{"formula": "rutile germanium(IV) oxide", "case": "complex formed by a substitutional nitrogen impurity at the oxygen site and a substitutional nitrogen impurity at the oxygen site (NO–NO), Q = 0, S = 1, pseudo-C2h symmetry", "xc": "r²SCAN on HSE06 geometries", "total spin population on the Ge atoms [electrons]": -0.05, "total spin population on the N atoms [electrons]": 1.75, "total spin population on the O atoms [electrons]": 0.30}
{"formula": "diamond-cubic germanium", "case": "interstitial titanium (Ti_{i}), q = +2, S = 1, approximately C3v symmetry, experimental lattice", "xc": "PBEsol on HSE06 geometries", "total spin population on the Ge atoms [electrons]": 0.78, "total spin population on the Ti atoms [electrons]": 1.22}